formula	symmetry	case	method	Fermi velocity averaged over the Fermi surface [×10⁵ m/s]
Pd5ZnSe	P4/mmm, no. 123	r2SCAN-relaxed structure	LAK	5.14
LiYCu2P2	P-3m1, no. 164	r2SCAN-relaxed structure	DFT (PBEsol)	6.52